Calculations on ordered Sc0.75Al0.25N (I4/mmm, #139) (+0.5% biaxial strain in the (001) plane) with PBEsol yield a theoretical band gap of 0.28 eV.

With HSE06, we obtain for 15R-ZnS (R3m) (+1.2% uniaxial strain along [11-20]) a theoretical band gap of 3.39 eV. In experiments on unstrained ZnS (phase not stated), the band gap is 3.7 eV (298 K).

With HSE06, we obtain for alpha-Ta2C (P-3m1) (-0.8% biaxial strain in the (11-20) plane) a lowest q = 0 optical phonon frequency ν_opt (minus sign if imaginary) of 132.5 1/cm.

Calculations on PtPdSi4 (platinum palladium silicide) (P4/mmm, #123) (at 15 GPa) with PBEsol yield a volume of 14.6 A^3/atom.

Calculations on NbVFe2Sb2 (niobium vanadium iron antimonide) (P-4m2, #115) with r2SCAN yield an ω_max(Γ) of the simulation cell of 344.3 1/cm and an energy of mixing ΔE_mix (reference states: NbFeSb and VFeSb, both in space group F-43m) of 14.41 meV atom⁻¹.

Calculations on gamma-nitrogen (N) with HSE06+BSE yield a binding energy E_bind of the lowest momentum-direct exciton of 6.074 eV, an energy of the lowest optically active exciton of 7.655 eV and a BSE refractive index at 589 nm of 1.404. Measurements on N2 (solid) find a refractive index of 1.22 (at 488 nm, 60 K).

With PBEsol, we obtain for intermetallic PtPd (P-6m2, #187) a formation energy of 0.01 eV atom⁻¹.

With HSEsol, we obtain for MgCdHgSe3 (magnesium cadmium mercury selenide) (Cm, #8) a theoretical minimum direct band gap of 1.406 eV.

Calculations on CaCo2SiPb (I4mm, #107) with PBEsol yield a lowest q = 0 optical phonon frequency ν_opt (minus sign if imaginary) of 116.1 1/cm.

With PET-OMAD-S (machine-learned potential), we obtain for Ga5InN6 (gallium indium nitride) (P3m1, #156) a formation energy of -0.47 eV atom⁻¹.

With PBEsol, we obtain for NbNiSi (niobium nickel silicide) (P6_3mc, #186) a lowest q = 0 optical phonon frequency ν_opt (minus sign if imaginary) of 140.9 1/cm, a phonon-limited basal-plane resistivity at 300 K of 169.4 μΩ cm, a 300 K lattice-scattering resistivity along c of 40.99 μΩ cm, a total EPC strength λ of 0.463 and an electron MFP at 300 K of 2.526 nm.

With LDA, we obtain for LiAgMoO4 (lithium silver molybdenum oxide) (I-4, #82) (remark: doubtful) a hole effective mass (harmonic mean over directions) of 2.977 m0.

Calculations on AgHg2InS4 (Cm) with LDA yield a formation energy of -0.38 eV atom⁻¹.

Calculations on Li2TiF6 (lithium titanium fluoride) (P-31m, #162) (+3.38% shear strain between [0001] and [1-100]) with HSE06+BSE yield a binding energy E_bind of the lowest momentum-direct exciton of 3.277 eV, an energy of the lowest optically active exciton of 4.797 eV and a BSE refractive index at 589 nm of 1.666.

Calculations on intermetallic Pt3Au2Cu (P-3m1, #164) (-0.5% uniaxial strain along [1-100]) with PBEsol yield a lowest q = 0 optical phonon frequency ν_opt (minus sign if imaginary) of 30.01 1/cm.

With PBEsol, we obtain for intermetallic TiAg2Al3 (Pm, #6) a polycrystalline P-wave velocity of 5.360 km/s, an isotropic aggregate V_S of 2.773 km/s and a Debye characteristic temperature from elastic data of 366.4 K.

Calculations on Zr2Nb (I4/mmm) (on the lattice of Ta2Nb) with HSE06 yield a DOS near E_F (about ±0.2 eV) of 1.211 states/eV per atom and an average Fermi velocity of 4.530 10⁵ m/s.

Calculations on intermetallic MoPd4 (I4/m, #87) (+3% biaxial strain in the (001) plane, other dimensions held) with MEAM (force field) yield a lowest q = 0 optical phonon frequency ν_opt (minus sign if imaginary) of 95.76 1/cm.

Calculations on IrNiSn4 (P4/mmm) (on the lattice of CoNiSn4) with r2SCAN yield a DOS near E_F (about ±0.2 eV) of 0.252 states/eV per atom, an orientationally averaged unscreened plasma frequency of 5.159 eV, a free-carrier plasma energy in the ab plane of 5.350 eV, a ħω_p,c of 4.753 eV, a directionally averaged resistivity–mean free path product of 17.81 10⁻¹⁶ Ω m² and an in-plane ρλ product of 16.34 10⁻¹⁶ Ω m².

Calculations on Sr2AgMg (P4/mmm) with MS2 yield a formation energy of -0.10 eV atom⁻¹.

Calculations on intermetallic WRuPtPd (Pmmm, #47) with HSE06 (remark: without LO-TO splitting) yield an ω_max(Γ) of 212 1/cm.

Calculations on Ca2SnSe3 (calcium tin selenide) (P-3m1, #164) with r2SCAN yield a mass density of 4.483 g cm⁻³, a mean nearest-neighbor separation of 2.986 angstrom, a unit cell dimension a of 4.225 angstrom, a unit cell dimension c of 10.44 angstrom and a ⟨d⟩ from the Se site to its 6 NNs of 2.997 angstrom.

With LDA, we obtain for In4NP2Sb (P-4m2, #115) a DOS near E_F (about ±0.2 eV) of 0.123 states/eV per atom.

With PET-OMAD-S (machine-learned potential), we obtain for intermetallic BaCu2Al3 (P6/mmm, #191) a formation energy of -0.22 eV atom⁻¹.